With DFT-r2SCAN, we obtain for Mg3Al2Si3O12 in Ia-3d (remark: without LO-TO splitting) a top zone-centre optical mode of 1068 cm⁻¹.

Calculations on AgCrTiS4 in Cm with r²SCAN and PBEsol+U yield an elastic modulus c11 of 67.8 GPa, an elastic modulus c12 of 34.2 GPa, an elastic modulus c13 of 47.7 GPa, an elastic modulus c22 of 143 GPa, an elastic modulus c23 of 41.2 GPa and an elastic modulus c33 of 108 GPa.

Calculations on CdSc2Se4 in Fd-3m with r²SCAN+rVV10 yield a vibrational Helmholtz free energy at 50 K of 28 meV atom⁻¹, a vibrational Helmholtz free energy at 100 K of 23 meV atom⁻¹, a vibrational Helmholtz free energy at 200 K of 2 meV atom⁻¹, a vibrational Helmholtz free energy at 298 K of -31 meV atom⁻¹, a vibrational Helmholtz free energy at 600 K of -174 meV atom⁻¹ and a vibrational Helmholtz free energy at 1000 K of -423 meV atom⁻¹.

With r²SCAN+rVV10, we obtain for Ca(NH3)(H5BN)2 in P21/c (remark: without LO-TO splitting) a top zone-centre optical mode of 3544 cm⁻¹.

With PBEsol on HSE06 bands, we obtain for hole transport in alpha-rhombohedral B (remark: Along at least one direction, the mobility isn't converged; The power factor isn't converged with the carriers' mesh of wavevectors) a drift mobility μd at T = 300 K of 7000 cm² V⁻¹ s⁻¹, a weighted mobility μw at 300 K of 1900 cm² V⁻¹ s⁻¹, a diffusion coefficient D at 300 K of 180 cm²/s, a carrier momentum relaxation time τm at T = 300 K of 1100 fs, a m*_cond(300 K) of 0.28 m0 and a total density-of-states effective mass at 300 K of 0.43 m0.

With DFT-r2SCAN, we obtain for LaBiSnO6 in P-31c (at 300 kelvin) a phonon frequency below which 50% of the heat is carried of 53 cm⁻¹ and a phonon frequency below which 90% of the heat is carried of 176 cm⁻¹.

With r²SCAN+SOC, we obtain for electrons in Cu2HgSiSe2S2 in C2 (remark: The undoped crystal's own electrons and holes change the coefficient by 10 μV/K or more up to 10¹⁸ per cm³ at 600 K and up to 10¹⁹ at 900 K, and the second set's often at heavier doping and lower temperature too. Those values hang on the gap, and on giving electrons and holes the same relaxation time. r2SCAN usually makes a gap too narrow. HSE06 gives these bands a gap of 1.19 eV) a peak τ-scaled power factor σS²/τ at 300 K of 5.3 ×10¹⁰ W/(m K² s), a peak τ-scaled power factor σS²/τ at 600 K of 17 ×10¹⁰ W/(m K² s) and a peak τ-scaled power factor σS²/τ at 900 K of 30 ×10¹⁰ W/(m K² s).

With r²SCAN+SOC, we obtain for hole transport in SbTeSe in C2/m (remark: The undoped crystal's own electrons and holes change the coefficient by 10 μV/K or more up to 10¹⁹ per cm³ at 300 K, up to 10²⁰ at 600 K and up to 10²⁰ at 900 K, and the second set's often at heavier doping and lower temperature too. Those values, of which some even have their sign reversed, hang on the overlap, and on giving electrons and holes the same relaxation time. r2SCAN can close a real gap. HSE06 gives these bands a gap of 0.21 eV) a Seebeck coefficient S at T = 300 K and doping concentration 1e+18 cm⁻³ of 7 μV K⁻¹, a Seebeck coefficient S at T = 300 K and doping concentration 1e+19 cm⁻³ of 77 μV K⁻¹, a Seebeck coefficient S at T = 300 K and doping concentration 1e+20 cm⁻³ of 163 μV K⁻¹ and a Seebeck coefficient S at T = 300 K and doping concentration 1e+21 cm⁻³ of 67 μV K⁻¹.

With DFT-r2SCAN, we obtain for La2OSeF2 in R-3m (at 600 kelvin) a phonon thermal conductivity of 1.8 W/m-K, a lattice thermal conductivity κl in the absence of isotopic disorder of 1.8 W/m-K, a lattice thermal conductivity at a crystallite size of 100 nm of 1.6 W/m-K, a lattice component of thermal diffusivity of 0.83 mm²/s, a CV/V of 2.18 MJ/(m³ K) and a heat-capacity-weighted phonon–phonon linewidth in per cent of frequency of 6.1.

Calculations on KLaSiSe4 in P21 with r²SCAN+rVV10 (remark: without LO-TO splitting) yield a top zone-centre optical mode of 454 cm⁻¹.

With r²SCAN and HSE06, we obtain for Gd2MoO6 in I-42m a position of the strongest infrared absorption band of 800 cm⁻¹, an intensity of the strongest IR band of 2877 km/mol, a total IR intensity of 8238 km/mol and a highest longitudinal-optic (LO) polar mode frequency of 985 cm⁻¹.

With r²SCAN+rVV10, we obtain for SnSe2 in I-42d (at 300 kelvin) a median phonon MFP for thermal transport of 18 nm, a median group velocity of heat-carrying phonons of 1.4 km s⁻¹ and a median phonon scattering time for heat-carrying modes of 12 ps.